Crystal; Space group; System; Theory; Ionization energy [eV]
monoclinic AcCN2F(010) surface; P21/m, #11; slab thickness = 12.3 Å; DFT-HSE06; 5.28